Calculated properties

With r2SCAN, we obtain for orthorhombic ordered CuIn0.5Ga0.5O2 (space group No. 58) a cell length a of 5.458 Å, a b lattice parameter of 11.47 Å, a c-axis length of 3.129 Å, a theoretical density of 6.371 g/cc and an average nearest-neighbor distance of 1.895 Å.
With r2SCAN, we obtain for tetragonal ordered Mg0.5Cd0.5PtIn (space group No. 115) ((001)-plane biaxial strain: +2%) a cell length a of 4.593 Å, a c-axis length of 6.189 Å, a theoretical density of 9.620 g/cc, an average nearest-neighbor distance of 2.763 Å, a minimum first-shell distance around Cd of 2.789 Å and a distance from cadmium to the furthest atom in its first coordination sphere of 2.789 Å.
With r2SCAN+D3(BJ), we obtain for rhombohedral Sb2Te3 (space group R-3m) a cell length a of 4.280 Å, a c-axis length of 30.95 Å, a theoretical density of 6.354 g/cc, an average nearest-neighbor distance of 3.030 Å, a minimum first-shell distance around Sb of 2.997 Å and a distance from antimony to the furthest atom in its first coordination sphere of 3.163 Å. Experimentally, it has a = 4.25 Å and a density of 6.44 g/cm³ (298 K).
Calculations on rhombohedral CaCd2Zn2Te5 (space group No. 160) with HSE06 yield a cell length a of 4.552 Å, a c-axis length of 57.36 Å, a theoretical density of 5.002 g/cc, an average nearest-neighbor distance of 2.756 Å, a minimum first-shell distance around Ca of 2.973 Å and a distance from calcium to the furthest atom in its first coordination sphere of 3.113 Å.